HSE06 gives Ra$_2$CdSeO$_6$ (Fm$\bar{3}$m) (constrained to the Ra$_2$ZnSeO$_6$ lattice) (remark: without LO-TO splitting) a highest phonon wavenumber at q = 0 (without LO–TO splitting) of 741 cm⁻¹.

PBEsol predicts that Nb$_3$In (P4/mmm) (remark: doubtful) has a mean magnitude of the group velocity on the Fermi surface of 3.229 10⁵ m/s and an ω$_p$ ∥ c of 3.312 eV.

sX-LDA predicts that Bi$_4$As$_2$S$_3$ (P$\bar{3}$m1) has an average electron effective mass of 0.12 m0.

HSE06 gives NaLiClBr (Pmm2) a calculated energy band gap of 5.6 eV.

GAM predicts that In$_2$Ga$_2$As$_3$Sb (P3m1) (under 0.5 GPa pressure) has an atomic volume of 29 Å³ per atom.

r2SCAN predicts that In$_3$Ga$_4$P$_6$As (R3m) has a calculated minimum direct band gap of 1.098 eV.

r2SCAN predicts that Hf2TiSnC4 (P3m1) has an atomic volume of 15 Å³ per atom.

r2SCAN+D3(BJ) gives Ba2V2O7 (C2/m) (remark: doubtful) an average electron effective mass of 2.54 m0.